DFT results

r2SCAN gives ScPt4Al in I4/mmm a volume of 15.3 Å3/atom.
r²SCAN+rVV10 gives orthorhombic SrYO2 in Pca21 a formation energy per atom of -3.13 eV/atom.
r2SCAN predicts that W3Fe7Si2 in P3m1 (remark: the magnetic order is undecided) has a largest atom-resolved magnetic moment of 3.06 μ_B, a saturation magnetisation μ_0M_s of 0.00 T, a spin polarization ratio at the Fermi energy (absolute value) of 0.00 % and an E(lowest non-FM order) − E(FM) of -2 meV per magnetic atom.
r2SCAN predicts that triclinic Mg2MoO5 in P-1 has a volume of 10.7 Å3/atom.
PBEsol gives cubic Sc6AgGaC2 in Fm-3m a theoretical density of 4.42 g cm⁻³, a formation energy ΔEcp relative to the most competing phases of 39 meV/atom and a total DOS at the Fermi energy of 1.21 per eV per atom.
DD-RSH-CAM with spin-orbit coupling predicts that zavaritskite (BiOF) in P4/nmm has a calculated band gap Eg of 5.15 eV. In the lab, BiOF (P4/nmm) shows a band gap of 3.6 eV (direct).
r²SCAN+rVV10 gives trigonal InGa3S6 in P31 a theoretical density of 3.83 g cm⁻³, a formation energy ΔEcp relative to the most competing phases of 19 meV/atom and a cohesive energy per atom of 3.81 eV/atom.
r²SCAN+rVV10 predicts that tetragonal Co3MnSe4 in P-4m2 has a formation energy per atom of -0.42 eV/atom.